double perovskite NbScBa<sub>2</sub>O<sub>6</sub> in Fm-3m, P = 8 GPa / LDA / calculated min. direct gap: 2.757 eV
HgK<sub>2</sub>Te in Fm-3m / PBEsol / B<sub>0</sub>: 17 GPa